Calculated properties

Mn2P in Cmcm; DFT-r2SCAN; enthalpy of formation: -0.33 eV atom⁻¹
Cs2PbNiCl6 in Fm-3m; the learned potential PET-OMATPES, at its own relaxed structure and not DFT's; mean atomic volume of the MLFF-optimized structure: 29.22 Å3/atom; formation energy ΔEf with structures relaxed and evaluated by a machine-learned interatomic potential: -1.667 eV atom⁻¹; MLIP energy above competing phases (MLIP-relaxed structures): 28 meV/atom
RbAuS2 in P4/mbm; DFT-HSE06; calculated direct band gap: 2.57 eV
Ti2Cu5In in P4/mmm; DFT-r2SCAN; bulk modulus B: 145 GPa
AgScTi2Te6 in P-31m; DFT-r2SCAN; enthalpy of formation: -0.85 eV atom⁻¹
λ-MnO2; r²SCAN+U; transport spin polarization for the optimal current direction: 0.0 %; largest altermagnetic splitting between spin-up and spin-down bands: 0.00 eV; mean altermagnetic band splitting: 0.000 eV; E(lowest non-altermagnetic order) − E(lowest altermagnetic order): -22.8 meV per magnetic atom
SrEuNb2O6 in Fm-3m; DFT-r2SCAN; bulk modulus B: 192 GPa
Al(HF2)F2 in P21/c; DFT-r2SCAN; enthalpy of formation: -3.11 eV atom⁻¹